Calculated properties

Crystal, Case, Method, Remark, Result
clean β-Si₃N₄(10-10) slab, "F atom (bonded to Si of the surface; one of 2 alike) of reacted WF6 (split into F4W (on N) and 2 × F (on Si)), coverage 0.76 per nm²", PBEsol ΔSCF on r²SCAN+rVV10 geometries, not checked against measurements; other products may be lower, ΔBE(F 1s) vs. F bonded to W in WF₆(g) -1.31 eV
"gallium zinc oxide (amorphous, 1 Ga per 1 Zn)", "Zn atom (bonded to 4 O at 1.95 to 2.03 Å), defect-free, quenched sample 7", LAK on r²SCAN geometries, such values missed their lab check; a learned potential made the glass, ⁶⁷Zn C_Q 9.9 MHz